First-principles data

According to r2SCAN+D3(BJ), the neutral point defect V_Sr (9-fold site) in InOSr3 (Pmma) (relative to the pure elements, supercell of 30 atoms) (remark: doubtful: it includes the strain energy of another functional's geometry) has a ΔE_f of 2.49 eV.

According to MS-PBEl, Au2CaSr2(100) surface (P4/mbm) (12.1 Å slab) has a DOS near E_F (about ±0.2 eV) of 0.619 states/eV per atom.

At the r2SCAN meta-GGA level, a neutral Zr-on-Zn antisite (site 1 of 2) in HfZr12Zn3 (P4/mmm) (32-atom cell, from the pure elements) shows a ΔE_f of 1.52 eV.

According to PBEsol+DMFT, titanium monoxide (TiO) (P-62m) has a largest paramagnetic-state d-shell local moment at long times of 0.061 μ_B and a largest instantaneous d-shell magnetic moment of 1.476 μ_B.

According to HSE06@PBE, GeSb2SeTe3 (Pm) has a calculated band gap E_g of 0.51 eV.

According to HSE06 hybrid DFT, ordered GeS0.5Te0.5(100) surface (P2_1/m) (5.8 Å slab) (remark: doubtful: the cell's symmetry or starting geometry may have kept it from a lower structure) has a valence band maximum below the vacuum level of 4.55 eV.

According to DFT (PBEsol), AgCoF4(010) surface (Cmmm) (10.9 Å slab) (remark: not the ground state) has a surface energy of 0.18 J m-2.

According to PET-MAD-S 1.6 (machine-learned potential), Y8Au4MgInGa2 (P2/m) has a heat of formation of -0.72 eV atom⁻¹.